Simulation summary

| crystal | symmetry | case | method | result |
|---|---|---|---|---|
| SrZrSbPO₈ | No. 8 | constrained to the SrZrSbAsO₈ lattice | HSE06 hybrid DFT | average nearest-neighbor distance 1.789 Å; ⟨dNN⟩ (P site, 4-fold coordination) 1.547 Å |
| RuPt₄Ni₃ | No. 139 | - | MACE-MPA-0 (machine-learned potential) | volume per atom 13.8 A^3/atom |
| Fe₂Ga₃ | No. 164 | - | MACE-MPA-0 (machine-learned potential) | volume per atom 14.6 A^3/atom |
| CaTcF₆ | No. 225 | - | PET-MAD-S 1.6 (machine-learned potential) | volume per atom 18.3 A^3/atom |
| V₅MnOs₄ | No. 123 | constrained to the V₅MnFe₄ lattice | HSE06 hybrid DFT | average DOS within approximately ±0.2 eV of the Fermi level 0.899 states/eV per atom |
| Sr₂AlNbO₆ | No. 225 | - | r2SCAN meta-GGA | CBM effective mass 0.94 m₀ |
| La₂Ti₂HfZrPt₄ | No. 21 | - | rev-vdW-DF2 | volume per atom 21.9 A^3/atom |
| Ga₅AlAs₄Sb₂ | No. 156 | -2.4% equibiaxial strain in (0001) | N12 | elastic strain energy 14.11 meV atom⁻¹; half-trace of the in-plane stress tensor (compression negative) -3.821 GPa |